Calculated properties

When Cu1 Ni1 (space group Pm-3m, no. 221) is calculated with PBEsol, the avg. Fermi velocity vF is 2.200 10⁵ m/s, the highest spin moment of any atom is 0.190 μB and the energy relative to the P4/mmm phase is 41.04 meV per atom.
We ran optB86b-vdW on Ge1 Ni1 Se2 (space group P4mm, no. 99) and found that its avg. Fermi velocity vF is 4.308 10⁵ m/s.
We ran PBEsol on Nb2 W1 (space group P-3m1, no. 164) ((0001) biaxial strain, ε = +1%) (remark: doubtful) and found that its avg. Fermi velocity vF is 5.022 10⁵ m/s.
When CsCl-type TiCu is calculated with revPBE, the avg. Fermi velocity vF is 2.994 10⁵ m/s and the highest spin moment of any atom is 0.570 μB.
When Ga1 Hg1 Te2 (space group R-3m, no. 166) (constrained to the InGaTe2 lattice) is calculated with PBEsol, the avg. Fermi velocity vF is 9.994 10⁵ m/s, the direction-averaged ωp is 5.309 eV, the bare in-plane plasma frequency ωp,ab is 5.354 eV, the Drude plasma energy ħω_p along the c axis is 5.219 eV, the ρ × λ (directional average) is 20.39 10⁻¹⁶ Ω m² and the ρ0λ within the basal plane is 19.90 10⁻¹⁶ Ω m².
We ran PBE on PdAu (space group R-3m) and found that its avg. Fermi velocity vF is 4.966 10⁵ m/s.
When B1 In1 N1 Sb1 (space group P3m1, no. 156) (under biaxial strain of +1.5% in the (11-20) plane, other dimensions fixed) is calculated with PBEsol (remark: doubtful), the avg. Fermi velocity vF is 3.664 10⁵ m/s.
We ran PBEsol on PdIn (space group P-3m1) (remark: doubtful) and found that its avg. Fermi velocity vF is 5.838 10⁵ m/s.
We ran PBE on La1 Y1 (space group P3m1, no. 156) (shear strain of +0.75% between the [1-100] and [11-20] directions) (remark: doubtful) and found that its avg. Fermi velocity vF is 2.223 10⁵ m/s.
We ran WC on B11 TiAg (space group P4/nmm, no. 129) (remark: doubtful) and found that its avg. Fermi velocity vF is 3.473 10⁵ m/s.
We ran PBE on Heusler MnFe2Al (space group Fm-3m) and found that its avg. Fermi velocity vF is 1.296 10⁵ m/s and its highest spin moment of any atom is 2.267 μB.
When Hf1 N1 (space group P6_3/mmc, no. 194) is calculated with PBE (remark: doubtful), the avg. Fermi velocity vF is 6.645 10⁵ m/s.